Simulation summary

- bare TiSi₂(001) in the C54 phase, full inhibitor layer of trimethoxy(propyl)silane (bound by Si(nPr)(OMe)3 → SiC5H13O2* + CH3O*), 1.57 nm² cell, 1.3 molecules per nm²: optB88-vdW//r2SCAN+rVV10 (remark: r2SCAN+rVV10 missed its lab check on layers' densities and losses; sensitive to the site; the slab has a lower form) average reaction energy per molecule -2.80 eV, reaction energy for returning the most weakly bound molecule to the layer -2.87 eV
- bare Cu(111) slab, full inhibitor layer of bis(dimethylamino)dimethylsilane (bound by SiMe2(NMe2)2 → SiC6H17N2* + ½ H2), 1.48 nm² cell, 2.0 molecules per nm²: rev-vdW-DF2//r2SCAN+rVV10 (remark: r2SCAN+rVV10 missed its lab check on layers' densities and losses; the full layer is unfavourable at 200 °C and 100 Pa; this layer may not form) average reaction energy per molecule 0.18 eV, reaction energy for returning the most weakly bound molecule to the layer 0.12 eV
- hydroxylated monoclinic ZrO2(-111), with 4.5 bridging OH per nm², full inhibitor layer of butylphosphonic acid (bound by BuPO3H2 + OH* → PC4H10O3* + H2O), 1.33 nm² cell, 4.5 molecules per nm²: r2SCAN+rVV10 (remark: this method missed its lab check on layers' densities and losses) average reaction energy per molecule -1.75 eV, reaction energy for returning the most weakly bound molecule to the layer -1.68 eV
- amorphous HfO₂ film surface with an areal OH density of 6.7/nm², full inhibitor layer of hexafluoroacetylacetone (enol) (bound by Hhfac + OH* → C5HO2F6* + H2O), 1.19 nm² cell, 2.5 molecules per nm²: HSE06-D3(BJ)//r2SCAN+rVV10 (remark: r2SCAN+rVV10 missed its lab check on layers' densities and losses; one patch of a glass that a learned potential made) average reaction energy per molecule -0.70 eV, reaction energy for returning the most weakly bound molecule to the layer -0.62 eV
- TiN(111) with a full monolayer of O at the next-layer N lattice sites and 1/3 ML H bonded to O, full inhibitor layer of butylphosphonic acid (bound by BuPO3H2 → BuPO3H2*), 1.62 nm² cell, 4.9 molecules per nm²: optB88-vdW//r2SCAN+rVV10 (remark: r2SCAN+rVV10 missed its lab check on layers' densities and losses) average reaction energy per molecule -1.94 eV, reaction energy for returning the most weakly bound molecule to the layer -1.79 eV
- amorphous Al₂O₃ film surface with an areal OH density of 7.2/nm², full inhibitor layer of pentanenitrile (bound by BuCN + H* → C5H10N*), 1.11 nm² cell, 4.5 molecules per nm²: rev-vdW-DF2//r2SCAN+rVV10 (remark: r2SCAN+rVV10 missed its lab check on layers' densities and losses; one patch of a glass that a learned potential made; sensitive to the site; the slab has a lower form; this layer may not form) average reaction energy per molecule -1.03 eV, reaction energy for returning the most weakly bound molecule to the layer -0.69 eV
- bare Mo(110) slab, full inhibitor layer of isopropanol (bound by iPrOH → C3H7O* + ½ H2), 1.54 nm² cell, 3.9 molecules per nm²: rev-vdW-DF2//r2SCAN+rVV10 (remark: r2SCAN+rVV10 missed its lab check on layers' densities and losses; the full layer's count is a toss-up) average reaction energy per molecule -1.76 eV, reaction energy for returning the most weakly bound molecule to the layer -1.47 eV
- amorphous SiO2 with 4.1 OH per nm², full inhibitor layer of pivalic acid (bound by tBuCOOH + OH* → C5H9O2* + H2O), 1.45 nm² cell, 2.8 molecules per nm²: optB88-vdW//r2SCAN+rVV10 (remark: r2SCAN+rVV10 missed its lab check on layers' densities and losses; one patch of a glass that a learned potential made; the slab has a lower form) average reaction energy per molecule -0.18 eV, reaction energy for returning the most weakly bound molecule to the layer -0.16 eV
- a-Si₃N₄ surface bearing 4.3 NH₂ groups and 4.3 NH groups per nm², full inhibitor layer of 1-octanethiol (bound by OctSH + NH2* → C8H17S* + NH3), 1.16 nm² cell, 3.4 molecules per nm²: optB88-vdW//r2SCAN+rVV10 (remark: r2SCAN+rVV10 missed its lab check on layers' densities and losses; one patch of a glass that a learned potential made; the slab has a lower form; this layer may not form) average reaction energy per molecule -0.75 eV, reaction energy for returning the most weakly bound molecule to the layer -0.83 eV
- wurtzite CoO(0001) with 5.7 bridging OH per nm² (a model of cobalt's native oxide), full inhibitor layer of butylphosphonic acid (bound by BuPO3H2 → PC4H10O3* + H*), 1.40 nm² cell, 2.8 molecules per nm²: optB88-vdW//r2SCAN+rVV10 (remark: r2SCAN+rVV10 missed its lab check on layers' densities and losses; some protons have moved; this method nearly closes the oxide's gap) average reaction energy per molecule -3.04 eV
- bare Pt(111) slab, full inhibitor layer of bis(dimethylamino)dimethylsilane (bound by SiMe2(NMe2)2 → SiC6H17N2* + ½ H2), 1.67 nm² cell, 1.2 molecules per nm²: r2SCAN+rVV10 (remark: this method missed its lab check on layers' densities and losses; another form might fill its gaps) average reaction energy per molecule -1.84 eV, reaction energy for returning the most weakly bound molecule to the layer -1.44 eV
- bare Co(0001), full inhibitor layer of butanethiol (bound by BuSH → C4H9S* + ½ H2), 1.47 nm² cell, 6.1 molecules per nm²: optB88-vdW//r2SCAN+rVV10 (remark: r2SCAN+rVV10 missed its lab check on layers' densities and losses) average reaction energy per molecule -1.91 eV, reaction energy for returning the most weakly bound molecule to the layer -2.15 eV